crystal	symmetry	system	functional	remark	surface binding energy per adsorbed F atom with respect to ½ F2 (negative if favourable, not ZPE-corrected) [eV]
hexagonal Os (osmium)	P63/mmc	suspended (0001)-oriented film, 1.08 nm in thickness,, 5 layers of atoms, upper face decorated with ordered fluorine adatoms at an areal density of 7.7 nm⁻²	PBEsol on rescaled r2SCAN geometries	not checked against measurements	-2.91